Calculated properties

crystal & case & functional & remark & result \\
\hline
hexagonal gallium(III) nitride & vacancy-Zn pair (V$_{\mathrm{Ga}}$–Zn$_{\mathrm{Ga}}$), net spin 1 μB at charge +1 and 0 μB at charge 0 & HISS & the same atoms are lower as another defect; such values missed their lab check & vertical luminescence energy for conduction-band electron capture, initial defect charge +1 1.74 eV; vertical defect-to-conduction-band transition energy, initial charge 0 3.23 eV; vertical emission energy for radiative hole capture at charge state 0 0.83 eV; optical ionization energy (vertical) for hole detrapping from charge +1 2.32 eV \\
a-In–Ga–Zn–O with cation ratio In:Ga:Zn = 3:1:1 & O atom (bonded to 3 In and 1 Zn at 2.04 to 2.16 Å), defect-free, quenched sample 7 & HSE06 on r2SCAN geometries & such values missed their lab check; a learned potential made the glass & C_Q(¹⁷O) 2.92 MHz \\